DFT results

| Compound | Symmetry | Method | Volume per atom [Å3/atom] |
|---|---|---|---|
| Ba₃Zn₂Sb₄ | C2/m | r2SCAN meta-GGA | 33.8 |
| MgCd₅S₄TeSe | Cm | r2SCAN meta-GGA | 27.0 |